Calculated properties

Formula  Space group  Method  ΔE_mix vs. Pa-3 SnO2 and Pa-3 GeO2 [meV per atom]
ordered Sn0.75Ge0.25O2  R-3  AM05  2.922